DFT results

We ran GGA-PBEsol on Nb5 Se8 (C2/m, #12) and found that its shear modulus G is 38 GPa and its elastic modulus is 94 GPa.
We ran r²SCAN on the (110) surface of CrGa4 (Im-3m) and found that its adsorption energy of intact H$_2$O (r²SCAN) is -0.59 eV.
We ran HSE on Y$_2$Ge$_2$O$_7$ (yttrium digermanate) (P4$_3$2$_1$2, #96) and found that its ΔE$_f$ is -2.72 eV per atom.
We ran HSE on In3 O7 V1 (Cmcm, #63) and found that its calculated energy gap is 2.66 eV.
When CuHgTe2 (I-42d) is calculated with r²SCAN, the ρ$_{calc}$ is 7.30 g cm⁻³, the E$_{hull}$ (compound itself excluded from the hull) is 30 meV per atom, the cohesive energy per atom is 2.34 eV per atom and the DOS at E$_F$ is 0.62 per eV per atom.
We ran r²SCAN on a (110) slab of C4 Hf3 Ta1 (P4/mmm, #123) (remark: on (110), with the saddle 0.49 eV below the gas) and found that its E$_a$(H$_2$O(g) dissociative adsorption, r2SCAN) is 0.00 eV.
We ran r2SCAN+rVV10 on Ba2 Ge2 S7 Zn1 (P$\bar{4}$2$_1$m, #113) and found that its magnetic moment per atom is 0.00 μB per atom.
When a (001) slab of Co1 Ga5 Sm1 (P4/mmm, #123) is calculated with RPBE, the E$_{ads}$(H) from RPBE is 0.12 eV, the ΔE$_{ads}$(OH) at the RPBE level is -0.71 eV and the RPBE adsorption energy of H relative to that of OH is 0.83 eV.
When Ag3 Bi1 Te4 (I$\bar{4}$2m, #121) is calculated with r2SCAN+rVV10, the mean atomic volume is 33.3 Å³ per atom.
We ran r²SCAN on α-MgPd$_3$ (I4/mmm, #139) and found that its ρ$_{calc}$ is 9.39 g cm⁻³, its E$_{hull}$ (compound itself excluded from the hull) is -9 meV per atom, its cohesive energy per atom is 3.97 eV per atom and its DOS at E$_F$ is 0.94 per eV per atom.
When interstitial Al in orthorhombic indium(III) molybdate is calculated with r²SCAN, the voltage for inserting one aluminum atom is 0.38 V, the ΔV$_{rel}$(Al_i) is 2.7 Å^3 and the difference in total cell magnetic moment (with minus without one interstitial Al atom) is 1 μ_B.
When Ag$_2$S (silver(I) sulfide) (Cmcm, #63) is calculated with r²SCAN, the magnetic moment per atom is 0.00 μB per atom.
We ran HSE on K2 Sb2 Se6 Sn1 (P$\bar{3}$, #147) and found that its calculated energy gap is 1.23 eV.
When Al2 Ge2 O7 (P2$_1$/c, #14) is calculated with r2SCAN+rVV10, the magnetic moment per atom is 0.00 μB per atom.
We ran r²SCAN on hollandite-type KCr$_4$O$_8$ and found that its incompressibility is 160 GPa.
When interstitial Co in GeS$_2$ (germanium(IV) sulfide) (I$\bar{4}$2d, #122) is calculated with the study of a defect (r2SCAN, against HSE06's band edges), the E$_{form}$ (mid-gap Fermi level, growth conditions favoring the defect) is 1.06 eV and the energy to form the interstitial from its elemental reservoir at a mid-gap Fermi level is 0.45 eV.